Compound & System & Functional & Remark & XPS chemical shift of As 3d5/2 vs. As bonded to 3 H in AsH$_{3}$(g) [eV] \\
\hline
aminated monoclinic HfO2(001), with 3.8 bridging NH2 and 3.8 bridging OH per nm² & As atom (bonded to 3 H, and to Hf of the surface) of intact adsorbed AsH3, coverage 0.95 per nm² & PBEsol ΔSCF on r²SCAN+rVV10 geometries & not checked against measurements; the surface is metastable, as it has a lower form & -1.19 \\